First-principles data

[PBEsol+DMFT] RhIr2 (space group P-3m1): maximum PM-phase persistent d-shell moment = 0.104 μB, largest equal-time local magnetic moment of any d shell = 1.289 μB, quasiparticle mass renormalization = 1.072
[PBEsol+DMFT] lanthanum nickel zinc boride (La2NiZnB) (space group P4/mmm): maximum PM-phase persistent d-shell moment = 0.069 μB, largest equal-time local magnetic moment of any d shell = 1.068 μB, quasiparticle mass renormalization = 1.062
[PBEsol+DMFT] IrRh3In4 (space group Im-3m): maximum PM-phase persistent d-shell moment = 0.077 μB, largest equal-time local magnetic moment of any d shell = 1.130 μB, quasiparticle mass renormalization = 1.100
[PBEsol+DMFT] intermetallic Mn2Fe3 (space group Fmmm), at 6 GPa: maximum PM-phase persistent d-shell moment = 1.574 μB, largest equal-time local magnetic moment of any d shell = 2.244 μB
[PBEsol+DMFT] intermetallic TaMo (space group Cmme): maximum PM-phase persistent d-shell moment = 0.078 μB, largest equal-time local magnetic moment of any d shell = 1.749 μB, quasiparticle mass renormalization = 1.041
[PBEsol+DMFT] HfNb3CN3 (space group Pm-3m): maximum PM-phase persistent d-shell moment = 0.110 μB, largest equal-time local magnetic moment of any d shell = 1.617 μB, quasiparticle mass renormalization = 1.095
[PBEsol+DMFT] tantalum cobalt boride (TaCo2B2) (space group Fmmm): maximum PM-phase persistent d-shell moment = 0.081 μB, largest equal-time local magnetic moment of any d shell = 1.421 μB, quasiparticle mass renormalization = 1.213
[PBEsol+DMFT] indium gallium vanadium antimonide (InGa3VSb5) (space group R3m): maximum PM-phase persistent d-shell moment = 2.672 μB, largest equal-time local magnetic moment of any d shell = 2.963 μB
[PBEsol+DMFT] wolframite-type nickel molybdate (space group P2/c), -2.4% uniaxial strain along [100] (remark: not the ground state): maximum PM-phase persistent d-shell moment = 1.831 μB, largest equal-time local magnetic moment of any d shell = 1.883 μB
[PBEsol+DMFT] NbZrGe2As2 (space group P4mm), on the lattice of HfZrGe2As2: maximum PM-phase persistent d-shell moment = 0.069 μB, largest equal-time local magnetic moment of any d shell = 1.717 μB, quasiparticle mass renormalization = 1.029
[PBEsol+DMFT] Mo2Ga2C (space group P63/mmc): maximum PM-phase persistent d-shell moment = 0.107 μB, largest equal-time local magnetic moment of any d shell = 1.739 μB, quasiparticle mass renormalization = 1.089
[PBEsol+DMFT] Mo6PtAg (space group Pm-3): maximum PM-phase persistent d-shell moment = 0.098 μB, largest equal-time local magnetic moment of any d shell = 1.776 μB, quasiparticle mass renormalization = 1.114
[PBEsol+DMFT] MnCo2Ga3 (space group P4/mmm), -1.2% biaxial strain in the (110) plane: maximum PM-phase persistent d-shell moment = 2.679 μB, largest equal-time local magnetic moment of any d shell = 3.064 μB
[PBEsol+DMFT] hexagonal iron germanide, +3% biaxial strain in the (10-10) plane, other dimensions held: maximum PM-phase persistent d-shell moment = 1.582 μB, largest equal-time local magnetic moment of any d shell = 2.199 μB
[PBEsol+DMFT] Sr2MnZnO2Se2 (space group Cm), on the lattice of Sr2MnZnO2S2: maximum PM-phase persistent d-shell moment = 4.744 μB, largest equal-time local magnetic moment of any d shell = 4.771 μB
[PBEsol+DMFT] MgScRh (space group I4mm): maximum PM-phase persistent d-shell moment = 0.043 μB, largest equal-time local magnetic moment of any d shell = 1.104 μB, quasiparticle mass renormalization = 1.037
[PBEsol+DMFT] barium manganese nickel antimonide (BaMnNiSb2) (space group F222): maximum PM-phase persistent d-shell moment = 3.319 μB, largest equal-time local magnetic moment of any d shell = 3.492 μB
[PBEsol+DMFT] titanium nickel boride (TiNiB4) (space group Cmmm): maximum PM-phase persistent d-shell moment = 0.067 μB, largest equal-time local magnetic moment of any d shell = 1.538 μB, quasiparticle mass renormalization = 1.139
[PBEsol+DMFT] intermetallic Nb10SnPb (space group C2/m), -1.5% uniaxial strain along [100]: maximum PM-phase persistent d-shell moment = 0.155 μB, largest equal-time local magnetic moment of any d shell = 1.752 μB, quasiparticle mass renormalization = 1.116
[PBEsol+DMFT] Heusler MnCo2Sn, +1.12% shear strain between [110] and [001]: maximum PM-phase persistent d-shell moment = 3.564 μB, largest equal-time local magnetic moment of any d shell = 3.712 μB
[PBEsol+DMFT] MnHfBr6 (space group R-3), on the lattice of MnPtBr6: maximum PM-phase persistent d-shell moment = 4.834 μB, largest equal-time local magnetic moment of any d shell = 4.851 μB
[PBEsol+DMFT] intermetallic NbAl2 (space group P6/mmm): maximum PM-phase persistent d-shell moment = 0.182 μB, largest equal-time local magnetic moment of any d shell = 1.766 μB, quasiparticle mass renormalization = 1.133
[PBEsol+DMFT] ZrNiSn (space group P63mc), on the lattice of ZrPdSn: maximum PM-phase persistent d-shell moment = 0.023 μB, largest equal-time local magnetic moment of any d shell = 1.011 μB, quasiparticle mass renormalization = 1.175
[PBEsol+DMFT] CoSbS (cobalt antimony sulfide) (space group P2_13): maximum PM-phase persistent d-shell moment = 0.049 μB, largest equal-time local magnetic moment of any d shell = 1.337 μB